a-InGaZnO4 (cooling rate 3 K/ps), Ga atom (neighbours O at 1.81, 1.83, 1.87 and 1.88 Å; nearest metal Zn at 3.01 Å), no defects, quench #1 by HSE06 ΔSCF on r²SCAN geometries (remark: not checked against measurements; a learned potential made the glass) -> core-level Ga 2p binding-energy shift (relative to its element's mean in the defect-free film) -0.29 eV